BeBCN3(310) surface in C222_1 by r²SCAN → surface energy γ 2.2 J m⁻²
Ag2CdSiTe3Se in Cm by HSE06+D3 → calculated direct band gap 1.26 eV, calculated band-gap energy (incl. SOC) 1.11 eV, volumetric mass density 5.96 g cm⁻³, signed distance to the hull of all other phases (positive above) 46 meV/atom
AgAl4 in R-3m by r²SCAN → shear modulus of elasticity 43 GPa, elastic modulus 112 GPa
Ge2SiO6 in Ibam by r²SCAN → net magnetization 0.0 Bohr magnetons per atom
CH3NH3TlGe2Cl6 in P1 by derived from a search for surface states (r2SCAN+rVV10) → surface-to-bulk band gap ratio (semilocal DFT) 99 %
La2NiHfO6(112) surface in P2_1/c by r2SCAN+U → surface energy γ 1.3 J m⁻²
BaAg2SnS4 in I222 by r2SCAN+rVV10 → net magnetization 0.0 Bohr magnetons per atom
Ba8Sc3HfTa4O24 in Pm-3m by r²SCAN → net magnetization 0.0 Bohr magnetons per atom
TlSe-type In0.5Ga0.5Te by r2SCAN+rVV10 → formation energy from the elements -0.3 eV per atom
Sr2CrWO6 in I4/mmm by r2SCAN+U → formation energy from the elements -2.8 eV per atom
Sr2FeCrO8 in P-1 by r²SCAN → volume per atom 14 Å3/atom
caesium oxalate(130) surface in P2_1/c by r2SCAN+rVV10 → surface energy γ 0.3 J m⁻²
Be4B6O13 in P3 by HSE06 → calculated direct band gap 7.94 eV, volumetric mass density 2.76 g cm⁻³, signed distance to the hull of all other phases (positive above) 107 meV/atom
Ni3Ti5GeO15 in P2_1 by r2SCAN+U → volumetric mass density 4.49 g cm⁻³, signed distance to the hull of all other phases (positive above) 64 meV/atom
Ba4Nb9O16 in I4/mmm by r²SCAN → net magnetization 0.0 Bohr magnetons per atom
Sr2GeSiAs4 in C2/c by r²SCAN → formation energy from the elements -0.7 eV per atom
Ni3Sn-type La3Al, dilute Ni impurity by r²SCAN → enthalpy of solution of Ni substituting for Al 0.38 eV, solution energy of Ni on the Al site at saturation 1.04 eV, change in supercell volume on replacing one aluminum atom with nickel -7.0 Å3
FeRh3Zn2(10-12) surface in P-3m1 by r²SCAN → E_vac − EF 4.8 eV
Cs2Rb3Ti8O18 in Pm by r²SCAN → formation energy from the elements -3.0 eV per atom
PrPtSi in I4_1md, H(i) by r²SCAN (remark: 4f moments left out) → H–host binding energy for a single guest atom 0.22 eV, ΔV_rel(H_i) 0.2 Å3, total magnetic moment of the cell with one extra H atom relative to the pristine cell 0.00 Bohr magnetons
Cu2Ga3 in P4/mmm by r2SCAN+rVV10 → volume per atom 14 Å3/atom
RaCu2ThS4 in P2_1 by r²SCAN → volume per atom 23 Å3/atom
Zr2Fe3Al in R-3m by r²SCAN → mean formation energy of a set of vacancies 2.74 eV
Ti3Cd in Pm-3n by r²SCAN → volume per atom 18 Å3/atom